According to RPBE on r²SCAN+rVV10 geometries, a short-circuited Ta(110)/wurtzite Zn0.67Mg0.33O(0001)/Ta(110) capacitor (film 8 cation planes thick with zigzag-chain ordering of the minority cation, bcc Ta electrode strained to the film's in-plane lattice, monodomain) (remark: the same calculation in r2SCAN+rVV10 missed its lab check; an interface reacted; carriers spilled into the film in r2SCAN+rVV10, so barriers and fields reflect a pinned band edge, not the interface; includes any change in the interface's bonding) has an electron barrier change ΔΦn upon polarization switching (away from the electrode minus toward it) of -0.07 eV.